Crystal  Space group  Method  Linear dichroism of the N K edge [Mb]  Depth of the N K edge's first peak under the conduction band by the Bethe-Salpeter equation [eV]
triclinic (HF)4(NF3)  P1  BSE on r2SCAN  14.048  9.6
tetragonal (NF4)(BrF4)  I-4  BSE on r2SCAN  0.310  8.0
monoclinic (NO2)BrF4  C2/m  BSE on r2SCAN  23.284  8.4
monoclinic nitrosyl fluoroborate ((NO)(BF4))  C2  BSE on r2SCAN  25.763  9.4
(NO2)H4F5  I-4  BSE on r2SCAN  23.183  9.7
gamma-ammonium bromide  -  BSE on r2SCAN  1.155  1.0
triclinic (HF)3(NO2F)  P1  BSE on r2SCAN  22.029  9.0